First-principles data

Crystal & Case & Functional & Remark & Result \\
\hline
thermal ALD of RuSi on Ru/Si-terminated CsCl-type RuSi(110) from Ru(acac)3, then Si3H8 & doses: 10 Pa for 2 s then 100 Pa for 10 s, with 5 s purges, acac: acetylacetonate & a mean-field microkinetic model on RPBE//rev-vdW-DF2 (worse than guessing on published processes) & this model missed its lab check; the model has no sink for the precursor's carbon, so any that stays limits growth; saturation is unsure, as dense layers rebuild the surface; no growth of RuSi; that may be false, as this functional puts deposition too far uphill & net Ru GPC at 400 °C 0.00 atoms/nm²; net Si GPC at 400 °C 0.00 atoms/nm² \\
thermal ALD of Ru on Ru(0001) from Ru(cymene)(chd), then HI, then H2 & doses: 10 Pa for 2 s then 100 Pa for 10 s then 100 Pa for 10 s, with 5 s purges, chd: 1,3-cyclohexadiene, cymene: p-cymene & a mean-field microkinetic model on optB88-vdW//rev-vdW-DF2 (worse than guessing on published processes) & this model missed its lab check; the model has no sink for the precursor's carbon, so any that stays limits growth; no growth of Ru, with solid C favoured; that may be false, as this functional puts deposition too far uphill; not yet steady & net Ru GPC at 100 °C 0.065 atoms/nm² \\